Computed values

1. niobium nitride (Nb₂N) (space group P-31m), Znᵢ migration: r2SCAN zinc Bader net charge in the minimum-energy state -1.07 e, magnetic moment of Zn in the lowest-energy state 0 μ_B, ΔV_rel (ground state) 17.1 Å³, closest Zn-Nb contact in the lowest-energy structure 2.37 angstrom, closest Zn-N contact in the lowest-energy structure 2.72 angstrom
2. interstitial Zn in amorphous Ta₃N₅, net charge +2, mean of the cells: r2SCAN (remark: a learned potential made the glass) Bader net charge q_B of Zn at the initial site of the migration path 1.21 e, N↑ − N↓ in the initial state of migration 0.0 μ_B, d_min(Zn–X), X = any atom, migration initial state 2.00 angstrom, distortion energy of the amorphous matrix in the initial state of migration 1.19 eV
3. zincblende ZnSe, H interstitial defect (Hᵢ), charge state +1: r2SCAN Bader effective charge of an individual Zn atom at a distance of 4.3 Å from the defect center 0.80 e
4. intermetallic RhAl (space group Pm-3m), Zn diffusion via vacancies, occupying the Rh lattice site, associated with a missing Rh atom: r2SCAN zinc Bader net charge in the minimum-energy state -0.43 e, magnetic moment of Zn in the lowest-energy state 0 μ_B, ΔV_rel (ground state) -1.8 Å³, closest Zn-Al contact in the lowest-energy structure 2.60 angstrom, closest Zn-Rh contact in the lowest-energy structure 2.91 angstrom